Simulation summary

Crystal, Functional, Remark, Result
Σ19 (532)[-111] symmetric tilt grain boundary in rock-salt TiN, r²SCAN, not checked against measurements, "work of separation to the crystal's plain, relaxed faces 3.31 J/m²; work of cleaving the perfect crystal on the boundary's planes 5.90 J/m²"
Σ61 (650)[001] symmetric tilt grain boundary in fcc Rh, r²SCAN, not checked against measurements; a lower structure may exist; may depend on the cell's size, "work of separation to the crystal's plain, relaxed faces 4.26 J/m²"